| compound | space group | case | functional | remark | result |
|---|---|---|---|---|---|
| tetragonal Mn<sub>3</sub>Si<sub>4</sub> | I4/mmm, no. 139 | In<sub>Si</sub> defect (next to 8 Mn and 6 Si), 1/20 substitution | r2SCAN | doubtful: the cells may be in different spin or electronic states, so their differences needn't come from the stated change | substitution energy E<sub>sub</sub> 1.93 eV |
| MnPd2Ga | I4/mmm | neutral Mn-on-Pd antisite, 32-atom cell, from the pure elements | SevenNet-l3i5 (machine-learned potential) | - | E<sub>f</sub> 1.10 eV |
| orthorhombic Cs<sub>2</sub>Sb | Pnma, no. 62 | (1 0 0) surface, 16.0-Å-thick slab | HSE06 | - | valence band maximum below the vacuum level 1.41 eV |
| tetragonal Ti<sub>2</sub>VB<sub>2</sub> | P4/mbm, no. 127 | Ti<sub>V</sub>[0] defect, calculated in a cell of 30 atoms | r2SCAN | - | average outward displacement of the defect's nearest neighbors 0.025 Å; maximum host-atom displacement 0.033 Å |
| GaPSSe3 | P1 | Cl substituting for S, 1 in 6 | HSE06 | - | unit-cell parameter a 5.895 Å; cell length b 5.877 Å; c-axis length 6.254 Å; average bond length at the dopant site (2 nearest neighbors) 2.591 Å; change in cell volume per atom 1.911 % |
| trigonal Ce<sub>2</sub>GeBr<sub>2</sub> | P-3m1, no. 164 | - | r2SCAN+D3(BJ) | doubtful: the cell isn't fully relaxed | volume per atom 31.4 Å^3/atom |
| MgZn2NiO4 | Cmmm | - | PBEsol | doubtful | m<sub>e</sub>* 1.19 m_e |
| orthorhombic La<sub>2</sub>Fe<sub>2</sub>CoPtB<sub>4</sub> | C222, no. 21 | - | BEEF-vdW | - | enthalpy of mixing ΔH<sub>mix</sub> from the I-4m2 end members LaFeCoB<sub>2</sub> and LaFePtB<sub>2</sub> -5.965 meV per atom |
| tetragonal ordered Sc<sub>0.875</sub>In<sub>0.125</sub>N | P4/mmm, no. 123 | - | r2SCAN | - | formation enthalpy -1.90 eV atom⁻¹ |
| tetragonal Cu<sub>8</sub>Sn | I4/mmm, no. 139 | (1 0 0) surface, 7.8-Å-thick slab | r2SCAN+D3(BJ) | doubtful | density of states within about 0.2 eV of the Fermi energy 0.327 states/eV per atom |
| trigonal Ti<sub>3</sub>VAl<sub>2</sub>N<sub>2</sub> | P3m1, no. 156 | - | PET-MAD-S 1.6 (machine-learned potential) | - | lowest optical-branch frequency at the BZ center (negative for an imaginary mode) 106.8 cm^-1 |
| TiMnSb | Pnma | (010) surface, 7.6 Å film | PBEsol | doubtful | net magnetic moment μ 0.64 μB per atom |
| rhombohedral Ni<sub>6</sub>AgS<sub>8</sub> | R-3, no. 148 | Cl<sub>S</sub> defect (next to 1 Ag and 3 Ni), 1/16 substitution | r2SCAN+SOC | doubtful: it includes the strain energy of another functional's geometry | substitution energy E<sub>sub</sub> -0.04 eV |
| monoclinic Ga<sub>5</sub>AlP<sub>2</sub>As<sub>4</sub> | Cm, no. 8 | - | r2SCAN | - | formation enthalpy -0.50 eV atom⁻¹ |
| hexagonal Sc<sub>3</sub>PtGa<sub>5</sub> | P-62m, no. 189 | (10-10) surface, 17.2-Å-thick slab | r2SCAN | - | density of states within about 0.2 eV of the Fermi energy 0.392 states/eV per atom |
| La2Pt3AgSn4 | P-4m2 | neutral Pt vacancy (5-fold site), 30-atom cell | HSE06 | - | density of states within about 0.4 eV of the Fermi energy 0.373 states/eV per atom |
| orthorhombic TlTaSe<sub>3</sub> | Pnma, no. 62 | (0 0 1) surface, 7.4-Å-thick slab | r2SCAN+D3(BJ)-ATM | - | electron affinity χ 4.72 eV |
| beta-H<sub>3</sub>Fe<sub>2</sub>O<sub>3</sub>Cl | - | Cu<sub>Fe</sub> defect (4-fold site), 1/8 substitution | PBEsol | - | density of states within about 0.4 eV of the Fermi energy 0.503 states/eV per atom; spin polarization near E<sub>F</sub> -93.09 %; net spin magnetic moment per cell 29 μB; maximum atom-resolved spin moment 3.638 μB |
| cubic BaPdSi | P2<sub>1</sub>3, no. 198 | (0 0 1) surface, 6.6-Å-thick slab | PBEsol | - | surface energy γ 1.00 J/m2 |
| tetragonal ThAsS | P4/nmm, no. 129 | - | LDA | doubtful | density of states within about 0.4 eV of the Fermi energy 0.411 states/eV per atom |
| TiPdAl | P63/mmc | - | EAM (force field) | - | volume per atom 17.0 Å^3/atom |
| monoclinic Y<sub>2</sub>CoSi<sub>2</sub> | C2/m, no. 12 | - | HSE12 | - | density of states within about 0.2 eV of the Fermi energy 0.298 states/eV per atom; spin polarization near E<sub>F</sub> -33.14 %; maximum atom-resolved spin moment 1.883 μB |
| Hf2ZrS4Se2 | C2 | - | PET-MAD-S 1.6+D3(BJ) (machine-learned potential) | - | formation enthalpy -1.78 eV atom⁻¹ |
| tetragonal ScFeC<sub>2</sub> | P4/nmm, no. 129 | (1 0 0) surface, 5.0-Å-thick slab | PBEsol | - | work function Φ 3.97 eV |
| tetragonal Ca<sub>2</sub>Ir<sub>4</sub>Ga<sub>3</sub>Al | P-4m2, no. 115 | V<sub>Ca</sub>[0] defect, 30-atom simulation cell, with respect to the elemental phases | PET-OMat-S (machine-learned potential) | - | E<sub>f</sub> 3.85 eV |
| YNi3AlB | P6/mmm | neutral Ni-on-B antisite, 36-atom cell | r2SCAN | - | density of states within about 0.4 eV of the Fermi energy 0.528 states/eV per atom |
| cubic Cs<sub>2</sub>RbGaF<sub>6</sub> | Fm-3m, no. 225 | (1 1 0) surface, 9.7-Å-thick slab | HSE06 | - | surface energy γ 0.32 J/m2 |
| orthorhombic KCuHfS<sub>3</sub> | Cmcm, no. 63 | Cu<sub>Hf</sub>[0] defect, 36-atom simulation cell, with respect to the elemental phases | AM05 | doubtful: it includes the strain energy of another functional's geometry | E<sub>f</sub> 6.46 eV |
| trigonal MgZn<sub>2</sub>O<sub>3</sub> | P-3m1, no. 164 | - | LDA | doubtful: it includes the strain energy of another functional's geometry | formation enthalpy -2.20 eV atom⁻¹ |
| Ba2Pt2In | C2/c | (010) surface, 12.4 Å film | PBEsol | - | work function Φ 2.75 eV |
| monoclinic NaLi<sub>2</sub>LaBi<sub>2</sub> | C2/m, no. 12 | Ca<sub>Na</sub> defect, 1/4 substitution | EV93 | doubtful | net spin magnetic moment per cell 0.396 μB; maximum atom-resolved spin moment 0.042 μB |
| orthorhombic Ba<sub>6</sub>Hf<sub>3</sub>ZrO<sub>14</sub> | Amm2, no. 38 | - | PBEsol | - | m<sub>e</sub>* 0.51 m_e |